Simulation summary

* Mg at the Σ13 (431) symmetric tilt grain boundary about [-111] in bcc Mo, substituting for Mo 1.7 Å from the boundary plane, one solute atom per 1.01 nm²: r2SCAN meta-GGA (remark: this method missed its lab check) E_seg relative to a substitutional site in bulk Mo (negative if bound) 0.03 eV
* W at the coincidence interface of Mo(110) with Ti-terminated TiN(111), one solute atom per 0.98 nm², matched at 14:13 surface cells, rotated by 0.8°, TiN strained by 0.2% and -2.7%: r2SCAN meta-GGA (remark: not checked against measurements; an idealized interface, with no sites tried inside the TiN) ΔE_seg for the most stable segregation site, bulk Mo substitutional reference (negative = attractive) 0.00 eV